Q: What does r2SCAN give for AlCoNbRu in F-43m, No. 216?
A: The interband part of Im ε(ω) at a photon energy of 3 eV is 29 and the interband part of Im ε(ω) at a photon energy of 5 eV is 11.

Q: What does r2SCAN+rVV10 give for CmH2At in R-3m, No. 166?
A: The calculated minimum direct band gap is 2.04 eV and the bandgap calculated with spin–orbit coupling (SOC) is 1.42 eV.

Task: estimate the r2SCAN+U+rVV10 result for CsI6In2Ti in Cm, No. 8.
Answer: volume 39.8 A^3/atom

Task: estimate the r2SCAN result for HfNi3Ga2 in P63/mmc.
Answer: density of states at the Fermi energy 0.64 per eV per atom

Q: What does r2SCAN+rVV10 give for BaHg2Rb2Se4 in C2/m, No. 12?
A: The 4p-projected electron count per Se site in the occupied bands is 5.1 and the VBM-referenced center of mass of the occupied Se 4p partial DOS is -1.45 eV.

Task: estimate the r2SCAN result for F5KS in Pnma, No. 62.
Answer: volume 14.9 A^3/atom

Task: estimate the r2SCAN result for Ca3Pd2Pt7 in R-3m, No. 166.
Answer: average QTAIM atomic volume of Ca 12.9 Å3, average QTAIM atomic volume of Pd 17.7 Å3 and average QTAIM atomic volume of Pt 20.8 Å3

Task: estimate the r2SCAN+rVV10 result for C10H6BrN3S in P-1.
Answer: EFG Vzz (S) 18.4 ×10²¹ V/m², asymmetry parameter η of the S EFG tensor 0.77, S quadrupolar coupling constant CQ (absolute value) 30.9 MHz, highest nuclear quadrupole resonance frequency of sulfur 16.9 MHz, EFG Vzz (Br) 79.8 ×10²¹ V/m² and asymmetry parameter η of the Br EFG tensor 0.02

Q: What does r2SCAN give for B2Ni7Tb3 in P6_3/mmc, No. 194?
A: The plasma frequency ωp is 2.53 eV, the √⟨v_F²⟩ is 2.62 ×10⁵ m/s, the ρλ is 21.5 ×10⁻¹⁶ Ω m², the plasma frequency along the direction where it is lowest is 2.49 eV, the largest principal plasma frequency is 2.62 eV and the resistivity × MFP along the best axis is 21.4 ×10⁻¹⁶ Ω m².

Q: What does r2SCAN+rVV10 give for BrI2InSr in Cmcm, No. 63?
A: The ΔHf is -1.48 eV/atom.

Q: What does r2SCAN give for InMg4Pd in I4/mcm, No. 140?
A: The EFG Vzz (Mg) is 1.71 ×10²¹ V/m², the asymmetry parameter η of the Mg EFG tensor is 0.57, the Mg quadrupolar coupling constant CQ (absolute value) is 8.22 MHz, the highest nuclear quadrupole resonance frequency of magnesium is 2.34 MHz, the EFG Vzz (In) is -5.54 ×10²¹ V/m² and the asymmetry parameter η of the In EFG tensor is 0.00.

Task: estimate the r2SCAN result for Ag5CuMg6 in Cmmm, No. 65.
Answer: EFG Vzz (Cu) -0.15 ×10²¹ V/m², asymmetry parameter η of the Cu EFG tensor 0.63, Cu quadrupolar coupling constant CQ (absolute value) 0.776 MHz and highest nuclear quadrupole resonance frequency of copper 0.413 MHz

Task: estimate the r2SCAN+rVV10 shifted to the HSE06 gap result for Br6TaTl in C2/c, No. 15.
Answer: refractive index n along [010] at λ = 589 nm 2.46, refractive index (589 nm, 16° from c) 2.52 and n (λ = 589 nm, E at 19° to a) 2.57

Q: What does r2SCAN give for Pt6VZr in P4/mmm, No. 123 (remark: metallic, and in good metals electrons carry most of the heat)?
A: The B/G is 2.27, the speed of sound (longitudinal) is 4.70 km s⁻¹, the sound velocity vT (shear mode) is 2.48 km s⁻¹, the Debye-averaged speed of sound is 2.77 km s⁻¹, the Debye temp. is 330 K and the minimal lattice thermal conductivity (k_min) is 0.86 W m⁻¹ K⁻¹.

Q: What does r2SCAN+U shifted to the HSE06 gap give for Br6ClCs2U in R-3, No. 148?
A: The calculated energy difference ΔE (absorption onset minus band gap) is 0.00 eV, the absorption threshold for vertical transitions at α = 10 μm⁻¹ is 1.86 eV, the optical absorption coefficient for vertical transitions at a wavelength of 589 nm is 0.070 per μm and the photovoltaic efficiency limit of a 0.5 μm film from direct optical transitions is 23.1 %.

Task: estimate the r2SCAN+rVV10 result for NpRb2ScSe4 in P2/m, No. 10.
Answer: volume 29.6 A^3/atom

Task: estimate the r2SCAN result for Au3La2MgSn4 in P-4m2, No. 115.
Answer: average partial charge on lanthanum by Bader partitioning 1.58 e, average partial charge on magnesium by Bader partitioning 1.54 e, average partial charge on gold by Bader partitioning -1.20 e and average partial charge on tin by Bader partitioning -0.28 e

Q: What does r2SCAN+U give for BaFeO3 in P6_3/mmc, No. 194?
A: The EFG Vzz (Fe) is -0.68 ×10²¹ V/m² and the asymmetry parameter η of the Fe EFG tensor is 0.00.

Q: What does r2SCAN+rVV10 give for Bi3Cs3Se8U in R-3m, No. 166?
A: The calculated minimum direct band gap is 1.02 eV and the bandgap calculated with spin–orbit coupling (SOC) is 0.50 eV.

Q: What does r2SCAN+U+rVV10 shifted to the HSE06 gap give for Br6CdTlV in C2, No. 5?
A: The n (λ = 589 nm, E at 39° to a) is 2.13, the refractive index n along [010] at λ = 589 nm is 2.21 and the refractive index (589 nm, 40° from c) is 2.30.

Q: What does r2SCAN give for GdTl in P4/mmm, No. 123?
A: The average partial charge on gadolinium by Bader partitioning is 1.20 e and the average partial charge on thallium by Bader partitioning is -1.20 e.

Q: What does r2SCAN give for Nb4TiZr in P2/m, No. 10?
A: The C44 is 22.6 GPa, the C55 is 35.4 GPa, the C66 is 51.2 GPa, the C15 is 4.9 GPa, the C25 is -14.7 GPa and the C35 is 0.1 GPa.

Q: What does r2SCAN give for YMg5 in P6/mmm?
A: The 4d-projected electron count per Y site in the occupied bands is 2.5 and the band center ε_4d − EF of occupied Y states is -1.16 eV.

Q: What does r2SCAN+rVV10 give for CdISb in P2_1/m, No. 11?
A: The volume is 37.8 A^3/atom.

Q: What does r2SCAN give for Pd3PtIn4 in R-3m?
A: The C11 is 200 GPa, the C12 is 117 GPa, the C13 is 102 GPa, the C33 is 206 GPa, the C44 is 27.2 GPa and the C14 is -18.3 GPa.

Q: What does r2SCAN+rVV10 give for C6H14CuN4O12 in P-1, No. 2?
A: The NN O–H separation is 0.97 angstrom, the NN N–H separation is 1.02 angstrom, the NN C–O separation is 1.22 angstrom and the NN Cu–O separation is 1.95 angstrom.

Task: estimate the r2SCAN result for Mg5Rh6Bi in Cmmm.
Answer: intensity reflection coefficient at 450 nm 52 %, intensity reflection coefficient at 550 nm 55 %, intensity reflection coefficient at 633 nm 57 % and intensity reflection coefficient at 650 nm 57 %

Q: What does r2SCAN give for MgCO3 in P321?
A: The DOS effective mass md* of the conduction band is 1.1 m_0, the CB effective density of states at 300 K is 3e+19 cm⁻³, the energy distance from the lowest conduction band to the next is 0.21 eV, the hole mass is 3.4 m_0, the hole density-of-states effective mass is 15 m_0 and the effective DOS Nv (T = 300 K) is 1.5e+21 cm⁻³.

Task: estimate the r2SCAN result for HfPd9Ti2 in P4/mmm, No. 123.
Answer: Hf 5d contribution to N(EF) in states per eV per Hf atom 0.14, Ti 3d contribution to N(EF) in states per eV per Ti atom 1.17 and Pd 4d contribution to N(EF) in states per eV per Pd atom 0.058

Task: estimate the r2SCAN result for FrO3RbSn in C2/c, No. 15.
Answer: ΔHf -1.72 eV/atom

Q: What does r2SCAN+U give for CrNbO6V in P4_2nm, No. 102?
A: The average partial charge on chromium by Bader partitioning is 1.93 e, the average partial charge on niobium by Bader partitioning is 2.91 e, the average partial charge on vanadium by Bader partitioning is 2.24 e and the average partial charge on oxygen by Bader partitioning is -1.18 e.

Q: What does r2SCAN give for FeMnZr6 in Amm2, No. 38?
A: The resistivity–mean free path product along the worst axis is 26.7 ×10⁻¹⁶ Ω m² and the degree of transport spin polarisation is -10 %.